Computed values

crystal; symmetry; functional; result
KLa2RuO6; P21/c; r2SCAN meta-GGA; "number of electrons in occupied 4d states per Ru atom 5.5; Ru 4d-band center vs. VBM (occupied states) -3.92 eV; number of electrons in occupied 2p states per O atom 4.8; O 2p-band center vs. VBM (occupied states) -2.29 eV"
Ni5 Sb1 Ti1; P4/mmm, no. 123; r2SCAN meta-GGA; "number of electrons in occupied 5p states per Sb atom 3.6; occupied Sb 5p band center relative to the Fermi level -4.43 eV"
La2CoCuGa; P21/m; r2SCAN meta-GGA; "number of electrons in occupied 3d states per Cu atom 9.7; occupied Cu 3d band center relative to the Fermi level -3.11 eV; number of electrons in occupied 4s states per Ga atom 1.2; occupied Ga 4s band center relative to the Fermi level -6.26 eV; number of electrons in occupied 4p states per Ga atom 2.3; occupied Ga 4p band center relative to the Fermi level -2.10 eV"
B2 In1 Rh5 Sr2; P4/mbm, no. 127; r2SCAN meta-GGA; "number of electrons in occupied 4d states per Rh atom 8.4; occupied Rh 4d band center relative to the Fermi level -2.42 eV; number of electrons in occupied 5s states per In atom 1.1; occupied In 5s band center relative to the Fermi level -6.06 eV; number of electrons in occupied 5p states per In atom 2.3; occupied In 5p band center relative to the Fermi level -2.69 eV"
Au2 F1; C2, no. 5; r2SCAN meta-GGA; "number of electrons in occupied 5d states per Au atom 9.6; occupied Au 5d band center relative to the Fermi level -3.41 eV; number of electrons in occupied 2p states per F atom 5.7; occupied F 2p band center relative to the Fermi level -3.67 eV"
Au1 Cu3 Ge4 Sr2; P-4m2, no. 115; r2SCAN meta-GGA; "number of electrons in occupied 3d states per Cu atom 9.7; occupied Cu 3d band center relative to the Fermi level -3.27 eV; number of electrons in occupied 5d states per Au atom 9.6; occupied Au 5d band center relative to the Fermi level -5.16 eV; number of electrons in occupied 4s states per Ge atom 1.6; occupied Ge 4s band center relative to the Fermi level -8.45 eV"
Sr5Cr3O12F; P63; r2SCAN+U; "number of electrons in occupied 3d states per Cr atom 3.9; Cr 3d-band center vs. VBM (occupied states) -5.03 eV; number of electrons in occupied 2p states per O atom 5.0; O 2p-band center vs. VBM (occupied states) -4.00 eV; number of electrons in occupied 2p states per F atom 5.8; F 2p-band center vs. VBM (occupied states) -4.71 eV"
C8H12Li2N2O13; P21/m, no. 11; r2SCAN+rVV10; "number of electrons in occupied 1s states per H atom 0.4; H 1s-band center vs. VBM (occupied states) -6.49 eV"
Al10 Ni2 Y1; Cmcm, no. 63; r2SCAN meta-GGA; "number of electrons in occupied 4d states per Y atom 2.4; occupied Y 4d band center relative to the Fermi level -2.84 eV; number of electrons in occupied 3d states per Ni atom 8.9; occupied Ni 3d band center relative to the Fermi level -2.89 eV; number of electrons in occupied 3p states per Al atom 2.2; occupied Al 3p band center relative to the Fermi level -4.55 eV"
Ba3 Cu2 Sn4; C2/m, no. 12; r2SCAN meta-GGA; "number of electrons in occupied 5p states per Sn atom 3.5; occupied Sn 5p band center relative to the Fermi level -1.79 eV"
F8 Hg2 Pb1 Sr1; I-4m2, no. 119; r2SCAN meta-GGA; "number of electrons in occupied 2p states per F atom 5.7; F 2p-band center vs. VBM (occupied states) -2.78 eV"
As1 Bi3; R3m, no. 160; r2SCAN+rVV10; "number of electrons in occupied 6s states per Bi atom 1.9; occupied Bi 6s band center relative to the Fermi level -10.88 eV; number of electrons in occupied 6p states per Bi atom 3.0; occupied Bi 6p band center relative to the Fermi level -2.80 eV; number of electrons in occupied 4s states per As atom 1.8; occupied As 4s band center relative to the Fermi level -10.66 eV"
Fr2SrF4; I4/mmm; r2SCAN meta-GGA; "number of electrons in occupied 2p states per F atom 5.8; F 2p-band center vs. VBM (occupied states) -0.72 eV"
Br5 Hg2 Pa1; I4/mmm, no. 139; r2SCAN+rVV10; "number of electrons in occupied 5d states per Hg atom 10; occupied Hg 5d band center relative to the Fermi level -6.44 eV; number of electrons in occupied 6d states per Pa atom 2.5; number of electrons in occupied 5f states per Pa atom 1.8; occupied Pa 5f band center relative to the Fermi level -2.02 eV; number of electrons in occupied 4p states per Br atom 5.2"
F8 Ga2 K1 Rb1; I-4, no. 82; r2SCAN meta-GGA; "number of electrons in occupied 4p states per Rb atom 6.0; Rb 4p-band center vs. VBM (occupied states) -5.65 eV; number of electrons in occupied 3p states per K atom 6.0; K 3p-band center vs. VBM (occupied states) -8.47 eV; number of electrons in occupied 4s states per Ga atom 0.4; Ga 4s-band center vs. VBM (occupied states) -3.80 eV"
CrMoO4; Cmmm; r2SCAN+U; "number of electrons in occupied 3d states per Cr atom 4.0; Cr 3d-band center vs. VBM (occupied states) -2.85 eV; number of electrons in occupied 4d states per Mo atom 3.5; Mo 4d-band center vs. VBM (occupied states) -4.76 eV; number of electrons in occupied 2p states per O atom 4.9; O 2p-band center vs. VBM (occupied states) -4.12 eV"